- m-HfO2, Zr–Cu complex (Zr_Hf–Cu_i), charge state -1: r2SCAN net Bader charge of one hafnium atom located 3.9 Å from the centre of the defect 2.62 e, net Bader charge of one hafnium atom located 4.0 Å from the centre of the defect 2.65 e, net Bader charge of one oxygen atom located 4.6 Å from the centre of the defect -1.30 e, net Bader charge of one hafnium atom located 5.0 Å from the centre of the defect 2.63 e